We ran optB88-vdW on the tetragonal Al1 Ga2 Ta1(100) surface (I4/mmm, no. 139) (7.6 Å film) and found that its density of states within about 0.2 eV of the Fermi energy is 0.514 states/eV per atom.

We ran DFT (PBEsol) on Hf2Ru (P4/mmm) and found that its density of states within about 0.2 eV of the Fermi energy is 0.692 states/eV per atom.

We ran DFT (PBEsol) on orthorhombic Ru1 Sn2 Y1 (Cmcm, no. 63) and found that its density of states within about 0.2 eV of the Fermi energy is 0.416 states/eV per atom.

We ran hybrid DFT (HSE06) on the tetragonal ordered Ta$_2$Ge$_{0.5}$Si$_{0.5}$(101) surface (P4/mcc, no. 124) (5.9 Å film) and found that its density of states within about 0.2 eV of the Fermi energy is 0.623 states/eV per atom.

When the tetragonal Fe2 Na2 O1 Se2(100) surface (I4/mmm, no. 139) (10.0 Å film) is calculated with HSE12s, the density of states within about 0.2 eV of the Fermi energy is 0.048 states/eV per atom, the DOS spin polarization near E$_F$ is -8.26 % and the largest atomic spin magnetic moment is 3.518 μ_B.

We ran DFT (PBEsol) on tetragonal Cr1 Ir5 V4 (P4/mmm, no. 123) and found that its density of states within about 0.2 eV of the Fermi energy is 1.046 states/eV per atom, its Hill shear modulus is 141.9 GPa, its Young's modulus (Voigt–Reuss–Hill average) is 369.1 GPa, its elastic modulus C$_{11}$ is 571.5 GPa, its elastic modulus C$_{12}$ is 109.6 GPa and its elastic modulus C$_{13}$ is 242.4 GPa.

We ran hybrid DFT (HSE06) on trigonal C2 Sn2 Ta3 Ti1 (P3m1, no. 156) and found that its density of states within about 0.2 eV of the Fermi energy is 0.334 states/eV per atom.

When the (010) surface of Au3Sb2 (Pbam) (16.8 Å film) is calculated with DFT-LDA (remark: doubtful), the density of states within about 0.2 eV of the Fermi energy is 0.409 states/eV per atom.

When the cubic Ge1 Ir1 Mn1 Ru1(110) surface (F$\bar{4}$3m, no. 216) (8.5 Å film) is calculated with DFT (PBEsol), the density of states within about 0.2 eV of the Fermi energy is 0.659 states/eV per atom, the DOS spin polarization near E$_F$ is 36.70 % and the largest atomic spin magnetic moment is 3.677 μ_B.

When the cubic Au1 Cu1 Hf1 In1(110) surface (F$\bar{4}$3m, no. 216) (9.2 Å film) is calculated with WC, the density of states within about 0.2 eV of the Fermi energy is 0.478 states/eV per atom.

When UCuBi2 (P4/nmm) is calculated with HISS (remark: not the ground state), the density of states within about 0.2 eV of the Fermi energy is 0.346 states/eV per atom, the DOS spin polarization near E$_F$ is 45.40 % and the largest atomic spin magnetic moment is 2.157 μ_B.

When a thin (110)-oriented layer of Ru1 V1 (about 8 Å thick, with Mn for the outermost Ru) is calculated with DFT (r2SCAN) (remark: doubtful), the density of states within about 0.2 eV of the Fermi energy is 0.779 states/eV per atom, the DOS spin polarization near E$_F$ is -50.22 % and the largest atomic spin magnetic moment is 2.919 μ_B.